When Sc4RhCu2Al (R-3m) is calculated with DFT (r2SCAN), the per-atom electron population of the occupied Sc(3d) states is 1.9, the occupied Sc 3d band centre relative to E_F is -2.04 eV, the per-atom electron population of the occupied Rh(4d) states is 8.4, the occupied Rh 4d band centre relative to E_F is -2.89 eV, the per-atom electron population of the occupied Cu(3d) states is 9.7 and the occupied Cu 3d band centre relative to E_F is -3.30 eV.
We ran DFT (r2SCAN) on Ba8Sc (I4/mmm) and found that its per-atom electron population of the occupied Ba(5p) states is 6.0, its occupied Ba 5p band centre relative to E_F is -14.58 eV, its per-atom electron population of the occupied Sc(3d) states is 1.6 and its occupied Sc 3d band centre relative to E_F is -0.60 eV.
When Rb2Pb(SeO3)2 (R-3m) is calculated with DFT (r2SCAN), the per-atom electron population of the occupied Se(4p) states is 2.2, the Se 4p-band center vs. VBM (occupied states) is -5.01 eV, the per-atom electron population of the occupied O(2p) states is 4.9 and the O 2p-band center vs. VBM (occupied states) is -2.79 eV.
We ran DFT (r2SCAN) on Mg3CuGa3 (C2/m) and found that its per-atom electron population of the occupied Cu(3d) states is 9.7, its occupied Cu 3d band centre relative to E_F is -3.66 eV, its per-atom electron population of the occupied Ga(4s) states is 1.4, its occupied Ga 4s band centre relative to E_F is -6.43 eV, its per-atom electron population of the occupied Ga(4p) states is 3.0 and its occupied Ga 4p band centre relative to E_F is -2.87 eV.
We ran DFT (r2SCAN) on ordered IrSn0.5Ge0.5 (P2_1/c) and found that its per-atom electron population of the occupied Ge(4s) states is 1.4, its occupied Ge 4s band centre relative to E_F is -9.57 eV, its per-atom electron population of the occupied Ge(4p) states is 2.7 and its occupied Ge 4p band centre relative to E_F is -4.38 eV.
When Li2CuBr2Cl (Cmc2_1) is calculated with DFT (r2SCAN), the per-atom electron population of the occupied Cu(3d) states is 9.9, the Cu 3d-band center vs. VBM (occupied states) is -0.52 eV, the per-atom electron population of the occupied Br(4p) states is 5.7, the Br 4p-band center vs. VBM (occupied states) is -3.50 eV, the per-atom electron population of the occupied Cl(3p) states is 5.7 and the Cl 3p-band center vs. VBM (occupied states) is -4.57 eV.
When NbVMn4 (F-43m) is calculated with DFT (r2SCAN), the per-atom electron population of the occupied Nb(4d) states is 4.5, the occupied Nb 4d band centre relative to E_F is -2.21 eV, the per-atom electron population of the occupied V(3d) states is 3.8, the occupied V 3d band centre relative to E_F is -1.65 eV, the per-atom electron population of the occupied Mn(3d) states is 5.8 and the occupied Mn 3d band centre relative to E_F is -2.46 eV.
When ThI2Cl2 (C2/m) is calculated with r²SCAN+rVV10, the per-atom electron population of the occupied Th(6d) states is 2.1, the per-atom electron population of the occupied Th(5f) states is 0.6, the Th 5f-band center vs. VBM (occupied states) is -1.63 eV, the per-atom electron population of the occupied I(5p) states is 5.2, the I 5p-band center vs. VBM (occupied states) is -0.92 eV and the per-atom electron population of the occupied Cl(3p) states is 5.3.
We ran DFT (r2SCAN) on Zr3Pt5 (P4/mmm) and found that its per-atom electron population of the occupied Zr(4d) states is 2.9, its occupied Zr 4d band centre relative to E_F is -3.06 eV, its per-atom electron population of the occupied Pt(5d) states is 8.9 and its occupied Pt 5d band centre relative to E_F is -3.44 eV.
We ran r²SCAN+U on Ba2Eu2Cu2Ti2O11 (P4/mmm) and found that its per-atom electron population of the occupied Ba(5p) states is 5.9, its occupied Ba 5p band centre relative to E_F is -11.00 eV, its per-atom electron population of the occupied Eu(5d) states is 1.1, its occupied Eu 5d band centre relative to E_F is -3.15 eV, its per-atom electron population of the occupied Eu(4f) states is 6.3 and its occupied Eu 4f band centre relative to E_F is -0.96 eV.
We ran DFT (r2SCAN) on YScRuPt (F-43m) and found that its per-atom electron population of the occupied Y(4d) states is 2.2, its occupied Y 4d band centre relative to E_F is -2.87 eV, its per-atom electron population of the occupied Sc(3d) states is 1.7, its occupied Sc 3d band centre relative to E_F is -2.43 eV, its per-atom electron population of the occupied Ru(4d) states is 7.6 and its occupied Ru 4d band centre relative to E_F is -1.89 eV.
We ran DFT (r2SCAN) on Na6Zn(SO4)4·2H2O (P-1) and found that its per-atom electron population of the occupied O(2p) states is 5.0 and its O 2p-band center vs. VBM (occupied states) is -2.78 eV.
We ran r²SCAN+rVV10 on NaRe2O2Cl6 (Immm) and found that its per-atom electron population of the occupied Re(5d) states is 4.8, its occupied Re 5d band centre relative to E_F is -4.61 eV, its per-atom electron population of the occupied O(2p) states is 4.7, its occupied O 2p band centre relative to E_F is -5.84 eV, its per-atom electron population of the occupied Cl(3p) states is 5.3 and its occupied Cl 3p band centre relative to E_F is -3.97 eV.
When CaCo2(PO4)2 (P-1) is calculated with r²SCAN+U, the per-atom electron population of the occupied Co(3d) states is 7.2, the Co 3d-band center vs. VBM (occupied states) is -2.45 eV, the per-atom electron population of the occupied P(3p) states is 1.0, the P 3p-band center vs. VBM (occupied states) is -5.63 eV, the per-atom electron population of the occupied O(2p) states is 5.1 and the O 2p-band center vs. VBM (occupied states) is -3.44 eV.
When C12H10Cl2HgN2O4 (P-1) is calculated with r²SCAN+rVV10, the per-atom electron population of the occupied N(2p) states is 3.4, the N 2p-band center vs. VBM (occupied states) is -4.35 eV, the per-atom electron population of the occupied H(1s) states is 0.6, the H 1s-band center vs. VBM (occupied states) is -6.48 eV, the per-atom electron population of the occupied Hg(5d) states is 10 and the Hg 5d-band center vs. VBM (occupied states) is -4.98 eV.
We ran r²SCAN+rVV10 on Tl3PaI2Cl6 (C2/m) and found that its per-atom electron population of the occupied Tl(6s) states is 2.0, its Tl 6s-band center vs. VBM (occupied states) is -4.20 eV, its per-atom electron population of the occupied Tl(6p) states is 0.8, its per-atom electron population of the occupied Pa(6d) states is 2.5, its per-atom electron population of the occupied Pa(5f) states is 1.6 and its Pa 5f-band center vs. VBM (occupied states) is -3.12 eV.